When wurtzite lithium bromide (uniaxial [1-100] strain of -1.5%) is calculated with PBEsol, the E_strained − E_unstrained is 0.310 meV/atom and the axial stress under uniaxial loading (tensile positive) is -0.238 GPa. When orthorhombic tridymite (silica) [C222_1, no. 20] (biaxially strained by -1.2% in the (001) plane) is calculated with Tersoff (force field), the E_strained − E_unstrained is 1.986 meV/atom and the direction-averaged in-plane stress σip (positive for tension) is -1.693 GPa.